Simulation summary

ordered Mg0.5Cd0.5Te (P-4m2), -1.2% uniaxial strain along [001] / PBE (remark: doubtful: it includes the strain energy of another functional's geometry) / strain energy per atom: 1.173 meV atom⁻¹
Mn6PtNiN2 (P4/mmm), +2.4% biaxial strain in the (001) plane / LDA (remark: doubtful) / strain energy per atom: 24.93 meV atom⁻¹
hexagonal boron nitride, +3.6% uniaxial strain along [1-100] / LDA / strain energy per atom: 29.01 meV atom⁻¹ / stress along the uniaxial loading direction (positive for tension): 29.46 GPa
antimony(III) sulfide, 2D sheet, +0.75% biaxial strain in its plane / MACE-MPA-0 (machine-learned potential) / strain energy per atom: 0.428 meV atom⁻¹ / mean in-plane 2D stress (positive = tensile): 0.211 N/m
alpha-SnO (P4/nmm), +3% biaxial strain in the (001) plane / LDA / strain energy per atom: 15.31 meV atom⁻¹ / direction-averaged in-plane stress σip (positive for tension): 4.774 GPa
TiHfCN (R3m), +1.5% uniaxial strain along [0001] / PET-OMAD-S (machine-learned potential) / strain energy per atom: 2.726 meV atom⁻¹ / stress along the uniaxial loading direction (positive for tension): 5.463 GPa
β-NaFeO2-type lithium indium sulfide, +2.25% shear strain between [100] and [010] / PBE / strain energy per atom: 0.633 meV atom⁻¹ / stress in shear: 0.386 GPa
ordered Sc0.8Al0.2N (Immm), +3% biaxial strain in the (001) plane / PBEsol / strain energy per atom: 27.86 meV atom⁻¹ / direction-averaged in-plane stress σip (positive for tension): 13.55 GPa
HfTi3C2N2 (Pmm2), -3% uniaxial strain along [010] / GFN1-xTB (tight binding) / strain energy per atom: 10.63 meV atom⁻¹ / stress along the uniaxial loading direction (positive for tension): -12.58 GPa
ordered W0.5Mo0.5O3 (P21), -3% biaxial strain in the (001) plane / PET-MAD-S 1.6 (machine-learned potential) / strain energy per atom: 4.745 meV atom⁻¹ / direction-averaged in-plane stress σip (positive for tension): -1.705 GPa
Ga2PSb (R3m), -3.6% biaxial strain in the (11-20) plane / PET-MAD-S 1.6 (machine-learned potential) / strain energy per atom: 28.14 meV atom⁻¹ / direction-averaged in-plane stress σip (positive for tension): -5.296 GPa
VCrB7C (Pm), +2.25% biaxial strain in the (001) plane / MACE-MPA-0 (machine-learned potential) / strain energy per atom: 12.69 meV atom⁻¹ / direction-averaged in-plane stress σip (positive for tension): 11.43 GPa
RuCo (P3m1), -2% biaxial strain in the (0001) plane / MACE-MPA-0 (machine-learned potential) / strain energy per atom: 17.60 meV atom⁻¹ / direction-averaged in-plane stress σip (positive for tension): -11.76 GPa
rhombohedral elemental antimony (R-3m), -2.25% biaxial strain in the (10-10) plane, other dimensions held / PET-OMat-S (machine-learned potential) / strain energy per atom: 8.327 meV atom⁻¹ / direction-averaged in-plane stress σip (positive for tension): -2.031 GPa
RuIr3O8 (R-3), -2.4% biaxial strain in the (0001) plane, other dimensions held / PBE / strain energy per atom: 26.86 meV atom⁻¹ / direction-averaged in-plane stress σip (positive for tension): -18.81 GPa
PbGe2Te3 (P-3m1), +1% biaxial strain in the (0001) plane / PBE / strain energy per atom: 1.305 meV atom⁻¹ / direction-averaged in-plane stress σip (positive for tension): 0.735 GPa